tungsten disilicide (WSi2) in I4/mmm, #139, off-center N_Si; LAK + defect scattering theory (remark: not checked against measurements; only the initial slope, as a whole at.% may add far less; may not be converged with the cell's size); Tr(Δρ_0)/(3c) (c → 0): 22.3 μΩ cm per at.%
germanium (space group Fd-3m) substitutionally doped with boron to 8.1×10²⁰ atoms/cm³ (1.85 atomic percent), periodic charge-neutral doping, pristine r2SCAN lattice constants, SOC not included, using the L-valley conduction band edge; r²SCAN (remark: not checked against measurements); distance of E_F below the VB edge: 0.357 eV; E_CBM − E_F: 0.774 eV
clean Ge(001)-2×1, reaction Si3H8(g) → SiH(SiH3)2* + H* (dissociative adsorption) at the two atoms of one dimer (bare Ge and bare Ge), 2.56 nm² cell; r²SCAN+rVV10; ZPE contribution to the surface reaction barrier E_a, referenced to the adsorbed reactant: -0.05 eV; ZPE(TS) − ZPE(separated reactants): -0.04 eV; zero-point correction to E_ads before reaction: 0.01 eV; ΔE_ZPE of the product state, referenced to the separated reactants: 0.00 eV
SiO2 (amorphous, dried, strained and exposed Si, free OH: 1.4/nm²), C atom (bonded to 3 H and S) of intact adsorbed MeSH, at a coverage of 0.69/nm²; r²SCAN ΔSCF on r²SCAN+rVV10 geometries (remark: its lab check passed, but had no case like this; one small patch, and a learned potential made the glass; the surface is metastable, as it has a lower form); C 1s XPS peak position on a binding-energy scale zeroed at the adsorbate-free surface's vacuum level and calibrated with one measured line: 292.21 eV